Simulation summary

revTPSS run on MoP (molybdenum phosphide) (P6₃/mmc) finished: average DOS within approximately ±0.2 eV of the Fermi level = 0.424 states/eV per atom
GGA-PBE run on CoFeNbSi (F4̄3m) finished: average DOS within approximately ±0.2 eV of the Fermi level = 0.305 states/eV per atom, ⟨vF⟩ = 2.634 10⁵ m/s, spin polarization near EF = 87.28 %, maximum local spin moment = 1.122 Bohr magnetons
HSE06@PBE run on BaMgC2O6 (R-3m), +2.25% biaxial strain in the (10-10) plane, other dimensions held finished: calculated minimum direct band gap = 6.231 eV
PET-MAD-S 1.6 (machine-learned potential) run on AlCuSSe (R3m) finished: G_VRH = 28.80 GPa, E_Hill = 74.55 GPa, second-order elastic constant C11 = 131.9 GPa, second-order elastic constant C12 = 58.90 GPa, second-order elastic constant C13 = 24.10 GPa, second-order elastic constant C33 = 88.19 GPa